Simulation summary

Co(CH3C(O)CHC(CH2)O)(acac) adsorbed on Al/Co-terminated CoAl(110), acac: acetylacetonate
functional: rev-vdW-DF2
remark: this method missed its lab check; the program warned about an electronic state
formation energy (against Co(s), CH4(g), H2O(g) and H2(g)): 8.73 eV

diamond cubic silicon [Fd-3m], vacancy–F defect pair (V<sub>Si</sub>–F<sub>i</sub>), spin-polarized, total moment 0 μB at charge state +1 and 1 μB at charge state 0
functional: DD-r²SCAN
remark: such values missed their lab check
emission width at 0 K (hole capture at charge 0): 0.06 eV

breakdown of CCCC already adsorbed on iridium (211) into CCC* and adsorbed C
functional: RPBE//rev-vdW-DF2
remark: not checked against measurements
reaction energy (each species adsorbed separately): -0.27 eV

amorphous mixed oxide of indium, gallium and zinc in the atomic proportions 1:1:4, Zn atom (neighbours O at 1.91, 1.98 and 2.06 Å; nearest metal Zn at 2.86 Å; 1.83 Å from the defect) with the most spin in its sphere at an O vacancy (charge +1; the missing O was bonded to 4 Zn; nearest metals Zn at 1.8 Å, Zn at 1.9 Å, Zn at 2.0 Å, Zn at 2.3 Å and Ga at 3.5 Å)
functional: LAK on r²SCAN geometries
remark: a learned potential made the glass; this form is never the stable one in HSE06
net s spin on the atom (in its PAW sphere): 0.051 electrons
net p spin on the atom (in its PAW sphere): 0.057 electrons
net d spin on the atom (in its PAW sphere): 0.000 electrons

amorphous SiO2 with 4.1 OH per nm², Si atom (in C3H7ClSi; bonded to C and Cl, and to 2 O of the surface) of the adsorbed product of the step O-H* + O-Si(nPr)Cl2* → (O)2Si(nPr)Cl* + HCl (earlier: Si(nPr)Cl3 binds at O-H and loses Cl as HCl), coverage 0.69 per nm²
functional: HSE06 ΔSCF on r²SCAN+rVV10 geometries
remark: its lab check passed, but had no case like this; one small patch, and a learned potential made the glass; the surface is metastable, as it has a lower form; the product may have lower forms
core-level Si 2p3/2 binding energy (from the vacuum level of the adsorbate-free surface, calibrated to one measured line): 108.56 eV
core-level Si 2p3/2 binding-energy shift (relative to the substrate's own line): -0.35 eV

gallium arsenide [F-43m], Sc substituting for Ga at an extrinsic stacking fault (ESF) on (111), net charge 0 e
functional: r²SCAN (VASP)
remark: not checked against measurements
segregation energy (on the site nearest the fault plane, negative if bound): -0.071 eV
change in the fault energy per 1% of sites (of the Ga sites, estimated for a dilute random solution): -2.4 mJ/m²

Br⁻ production by DEA to gas-phase CrBr<sub>3</sub> with CrBr<sub>2</sub> as the neutral fragment
functional: CCSD(T)//ωB97X-D3(BJ)
remark: not checked against measurements; some of this molecule's thresholds have a large triples correction
thermochemical threshold energy at 0 K: -0.99 eV

gaseous P(OEt)2, name: diethoxophosphorus
functional: ωB97M-V//ωB97X-D3(BJ)
P 3p share of the orbital emptied by vertical ionization: 78 %
O 2p share of the orbital emptied by vertical ionization: 15 %
root-mean-square radius of the orbital emptied by vertical ionization: 1.6 Å

low-density amorphous InGaZnO<sub>4</sub> (5.53 g/cm³), O atom (neighbours Zn at 1.95 Å (which has 4 O), Zn at 2.11 Å (4 O), In at 2.11 Å (6 O), In at 2.13 Å (5 O); 2.34 Å from the defect) at interstitial H (charge -1; as H on metal; nearest metals Zn at 1.6 Å, Zn at 1.7 Å, Zn at 2.9 Å, Zn at 3.1 Å and In at 3.3 Å)
functional: r²SCAN
remark: not checked against measurements; a learned potential made the glass; usually not the lowest form at this charge; without the cell's charged background, about 0.2 eV higher per unit of positive charge; with the core hole its sign may differ
initial-state O 1s binding-energy shift (relative to its element's mean in the defect-free film): -0.17 eV
initial-state O 1s binding-energy shift (relative to the same atom without the defect): -0.40 eV

a shorted capacitor of polar (Pca21) Hf0.5Zr0.5O2 (001) between CoAl(110) electrodes, 8 cation planes thick, ordered alloy, CsCl-type CoAl strained to fit the film, abrupt single-domain model, polarization counted from cubic fluorite
functional: r²SCAN+rVV10
remark: not checked against measurements; the electrode is strained by up to 6.9%; sensitive to spin
electric displacement field in the film's middle: 67.6 μC/cm²

wurtzite Al0.75Sc0.25N with Hf on 6.25% of the cation sites and compensating vacancies on 2.08% of the cation sites, (0001) film at +1% biaxial strain, one quasi-random Al32Sc12Hf3N48 cell, single domain
functional: PBEsol
remark: the same calculation in r2SCAN+rVV10 missed its lab check
piezoelectric constant d33,f of a clamped film (along its normal): 19.38 pm/V

4H-SiC(000-1) with all other sites capped by H, reaction SiCl2(g) → SiCl2* (addition to dangling bonds; one Si atom bonds to the bare site) at a bare C atom, neighbouring C site occupied by H, cell area 0.98 nm²
functional: ωB97M-V//r²SCAN+rVV10 with a CCSD(T) cluster correction
remark: not checked against measurements
reaction energy (from the separated reactants to the product): -2.60 eV

reaction cyclo[CH2CHCHCHCHCH]* → C6H6* + H* on Al-terminated γ-TiAl(110)
functional: RPBE//rev-vdW-DF2
activation barrier from the adsorbed reactant: 0.76 eV

amorphous In-Ga-Zn oxide (In:Ga:Zn = 1:2:1), In atom (neighbours O at 2.10, 2.16, 2.16, 2.16, 2.27 and 2.28 Å; nearest metal Ga at 3.26 Å; 5.2 Å from the defect) at an O vacancy (charge +1; the missing O was bonded to 1 In and 2 Ga; nearest metals Ga at 1.7 Å, In at 2.0 Å, Ga at 2.4 Å, Zn at 2.7 Å and Ga at 3.6 Å)
functional: HSE06 on r²SCAN geometries
remark: a learned potential made the glass; this form is never the stable one in HSE06
net s spin on the atom (in its PAW sphere): 0.002 electrons
net p spin on the atom (in its PAW sphere): 0.002 electrons
net d spin on the atom (in its PAW sphere): 0.001 electrons

HfO<sub>2</sub>/SiO<sub>2</sub> on s-Si<sub>0.75</sub>Ge<sub>0.25</sub>(001) (pseudomorphic to Si), Si atom (bonded to 4 O at 1.62 to 1.63 Å; 2.4 Å into the amorphous SiO2 from the Si0.75Ge0.25/SiO2 interface at the channel's lower face) in a stack
functional: HSE06 ΔSCF
remark: atoms' shifts narrowly missed their lab check; one small model of the interface; the alloy is an ordered stand-in; the frozen core made Si's shifts 12% too large in test molecules; includes this model's interface dipole
core-level Si 2p binding-energy shift (relative to the mean line inside the Si0.75Ge0.25): 3.88 eV

antiparallel bilayer of H-MoTe2 midway between AbA BaB and AbA CbC stacking, stacking notation starts at the bottom, capitals mark anions
functional: RPA@PBEsol on r²SCAN+rVV10 geometries
remark: not checked against measurements; sensitive to the layer spacing, which this method didn't relax
energy relative to AbA BaB stacking: 35.99 meV per unit cell